NpU2Rb3Se6 [#12], 237Np Mössbauer spectroscopy by r2SCAN+rVV10 -> isomeric shift of Np referred to NpAl2 26 mm/s